When Ba24Hf5ReO36 (space group P-3) is calculated with r2SCAN (remark: the magnetic order is undecided), the net spin moment is 0.05 μB per atom.
We ran r2SCAN on the (103) surface of Mn2FeAl3 (space group P4/mmm) and found that its surface energy per unit area is 1.59 J m-2.
When a bromine interstitial defect (Br_i) in triclinic BiTaO4 is calculated with the study of a defect (r²SCAN, against HSE06's band edges), the defect formation energy E_f (EF at midgap, most favorable chemical potentials) is 4.09 eV and the formation energy of the interstitial with the Fermi level at midgap, referenced to the pure element is 3.01 eV.
When ScZrFe4 (space group F-43m) is calculated with r2SCAN, the formation energy from the elements is -0.21 eV per atom.
When K2AgP (space group Cmcm) is calculated with HSE06, the calculated band gap is 1.83 eV.
We ran r²SCAN+rVV10 on Sc5PS4 (space group Immm) and found that its shear elastic modulus is 65 GPa and its Young's modulus is 162 GPa.
When RaMn2P2 (space group I4/mmm) is calculated with HSE06, the calculated band gap is 1.13 eV.
We ran r²SCAN+rVV10 on the (101) surface of FeSb2Se4 (space group C2/m) and found that its surface energy per unit area is 0.38 J m-2.
We ran r2SCAN on Ru3Te8 (space group R-3) and found that its average volume per atom is 25.0 A^3/atom.
When the (110) surface of tetragonal BaTiO3 (space group P4mm) is calculated with r2SCAN, the surface energy per unit area is 1.15 J m-2.
We ran r2SCAN on the (110) surface of Al5Ge (space group Cmmm) and found that its vacuum work function is 4.37 eV.
We ran r2SCAN on Ta2Nb4C5 (space group C2/m) and found that its shear elastic modulus is 172 GPa and its Young's modulus is 423 GPa.
We ran r²SCAN+rVV10 on the (012) surface of Hf2CuAs (space group P21/m) and found that its surface energy per unit area is 1.87 J m-2.
When NiCuSb2 (space group P-3m1) is calculated with r2SCAN, the formation energy from the elements is -0.13 eV per atom.
When the (100) surface of Gd2GeO5 (space group P21/c) is calculated with r2SCAN, the ionization energy is 5.93 eV.
We ran r²SCAN+U on scheelite SrWO4 (space group I41/a) and found that its static dielectric constant ε0 is 8.7. Experimentally, it has a static permittivity of 8.1 (scheelite, ceramic, at microwave frequency).
When the (21-1) surface of Lu2UO6 (space group P2/c) is calculated with r2SCAN, the surface energy per unit area is 0.91 J m-2.
When the (0001) surface of NaRhSe2 (space group P-3m1) is calculated with r²SCAN+rVV10, the surface energy per unit area is 0.72 J m-2.
We ran PBEsol on the (11-21) surface of IrB (space group P-6m2) and found that its vacuum work function is 5.08 eV.
When NaIn2PSe2 (space group I-4m2) is calculated with r²SCAN+rVV10, the average volume per atom is 28.5 A^3/atom.
When Mn3CoSi4 (space group R3) is calculated with r2SCAN, the average volume per atom is 11.5 A^3/atom.
We ran r²SCAN+rVV10 on the (10-12) surface of Sc4Bi3Te (space group P63/mmc) and found that its vacuum work function is 3.94 eV.
We ran r²SCAN, against HSE06's band edges on Ag on Bi's site in Y3BiO6 (space group R-3) and found that its EC − ED is 3.03 eV, its acceptor CTL w.r.t. VBM is 0.89 eV and its deepest defect level measured from the nearest band edge is 0.89 eV.
When monoclinic La2Ti2O7 is calculated with HSE06, the calculated direct band gap is 4.50 eV. Measurements on it find a band gap of 3.8 eV (monoclinic perovskite).